## Pd3Ge2 (Cmcm, No. 63)
DFT-r2SCAN results
DOS(EF): 0.29 per eV per atom

## Ba2SrCr2O8 (P1, No. 1)
r2SCAN+U shifted to the HSE06 gap results
589 nm refractive index along an indicatrix axis inclined at 17° to b: 2.10
refractive index for 589 nm light polarised at an angle of 14° to the a-axis: 2.19
n(589 nm) nearly ⊥ ab: 2.25

## Ba3CaNi (Pm-3m, No. 221)
DFT-r2SCAN results
average QTAIM charge of Ba: 0.83 e
average QTAIM charge of Ca: -0.99 e
average QTAIM charge of Ni: -1.49 e

## ScVIr2Sb2 (Pmn21, No. 31)
r2SCAN shifted to the HSE06 gap results
n∞: 3.99
high-frequency dielectric constant: 15.9
optical constant n at 589 nm: 5.54
birefringence Δn at long wavelengths: 0.024
birefringence Δn at 589 nm: 0.332
threshold energy for direct absorption of 1 per micrometer: 1.77 eV

## MnScWO6 (P42nm)
r2SCAN+U results
average Bader volume of Mn: 7.8 Å³
average Bader volume of Sc: 8.3 Å³
average Bader volume of W: 8.6 Å³
average Bader volume of O: 12.8 Å³

## Ruddlesden-Popper Sr3Fe2O6 (I4/mmm, No. 139)
DFT-r2SCAN results
TN: 426 K
MFA critical temperature Tc: 835 K
TCW: -798 K
magnon band width: 94 meV
spin-wave velocity vsw (maximum): 39 km/s

## CaAu2S2 (I41/amd, No. 141)
DFT-r2SCAN results
density-of-states mass of conduction electrons: 1.1 mₑ
300 K effective density of conduction-band states NC: 3e+19 cm⁻³
energy distance from the lowest conduction band to the next: 0.00 eV
effective mass of holes: 0.63 mₑ
valence-band density-of-states effective mass: 1.2 mₑ
effective valence band density of states (300 K): 3.3e+19 cm⁻³

## RbCaCuH4 (P21/m, No. 11)
DFT-r2SCAN results
splitting of the top two valence bands: 0.13 eV

## Ba6Cu3N5 (P42mc)
DFT-r2SCAN results
density-of-states mass of conduction electrons: 0.77 mₑ
300 K effective density of conduction-band states NC: 1.7e+19 cm⁻³
energy distance from the lowest conduction band to the next: 0.05 eV
effective mass of holes: 2.4 mₑ
valence-band density-of-states effective mass: 2.2 mₑ
effective valence band density of states (300 K): 8.1e+19 cm⁻³

## SrZnZr2N4 (Cmcm, No. 63)
r2SCAN shifted to the HSE06 gap results
refractive index along the a axis at 589 nm: 3.32
refractive index for 589 nm light polarised parallel to the b-axis: 3.09
refractive index along the c axis at 589 nm: 2.89

## Ca2PdGa5 (Cmcm)
DFT-r2SCAN results
number of 4d electrons per palladium atom in filled states: 9.5
centroid of the occupied Pd 4d PDOS (EF = 0): -3.06 eV
number of 4s electrons per gallium atom in filled states: 1.2
centroid of the occupied Ga 4s PDOS (EF = 0): -6.31 eV
number of 4p electrons per gallium atom in filled states: 2.3
centroid of the occupied Ga 4p PDOS (EF = 0): -3.23 eV

## InGaAsP (R3m, No. 160)
r2SCAN+rVV10 results
average Bader volume of In: 21.4 Å³
average Bader volume of Ga: 16.5 Å³
average Bader volume of As: 29.2 Å³
average Bader volume of P: 28.8 Å³